Simulation summary

crystal, space group, case, method, remark, substitutional energy [eV]
ScZn2Ga2, I4/mmm, "Tl_Ga, on 1 of 10 sublattice sites", GAM, doubtful: it includes the strain energy of another functional's geometry, 1.9